DFT results

Task: estimate the DFT-PBEsol result for Sn substituting for Si in CdZn3Si2O8 (space group Imm2) (1 in 4).
Answer: substitution energy 3.10 eV

Q: What does PET-OMat-S (machine-learned potential) give for Cu_Ni in beta1-Ni3Si (substituted fraction x = 1/24)?
A: The substitution energy is 0.44 eV.

Task: estimate the MACE-MPA-0+D3(BJ) (machine-learned potential) result for Cd_Ag (8-fold site) in weberite-type AlZnAg2F7 (substituted fraction x = 1/8).
Answer: substitution energy -1.41 eV

Task: estimate the DFT-r2SCAN result for Mn substituting for Ge in beta-MoGe2 (space group I4/mmm) (1 in 18).
Answer: substitution energy 0.49 eV

Q: What does rev-vdW-DF2 give for Te_Se in Y4AsP2Se (space group P2/m, No. 10) (substituted fraction x = 1/4) (remark: doubtful: it includes the strain energy of another functional's geometry)?
A: The substitution energy is 1.27 eV.

Task: estimate the DFT-HSE06 result for Ti_Sc in Sc2C (space group P-3m1, No. 164) (substituted fraction x = 1/18).
Answer: substitution energy 0.13 eV

Task: estimate the rVV10 result for Te_P in AsP (space group R-3m, No. 166) (substituted fraction x = 1/26).
Answer: substitution energy 0.93 eV

Task: estimate the DFT (LDA) result for Ag_Mg in Cu2MgSrSi2 (space group P-3m1, No. 164) (substituted fraction x = 1/4).
Answer: substitution energy 0.75 eV

Task: estimate the BLYP result for P_O in Bi2SrO6 (space group P-31m, No. 162) (substituted fraction x = 1/18) (remark: doubtful: it includes the strain energy of another functional's geometry).
Answer: substitution energy 0.72 eV

Q: What does DFT-HSE06 give for Bi_Sc (next to 3 Se) in Co2Sc7Se2 (space group Imm2, No. 44) (substituted fraction x = 1/21) (remark: doubtful: it includes the strain energy of another functional's geometry)?
A: The substitution energy is 0.55 eV.

Q: What does r2SCAN+rVV10 give for Li_Zn (site 1 of 3) in ZnMgSSe (space group Cm, No. 8) (substituted fraction x = 1/9)?
A: The substitution energy is 0.55 eV.

Q: What does PET-OMAD-S (machine-learned potential) give for Br_Cl (site 2 of 3) in β-Y2NCl3 (substituted fraction x = 1/18)?
A: The substitution energy is 0.51 eV.